| compound | space group | functional | nearest-neighbour Ta-Ta distance [Å] |
|---|---|---|---|
| Ta | Im-3m | rev-vdW-DF2 | 2.857 |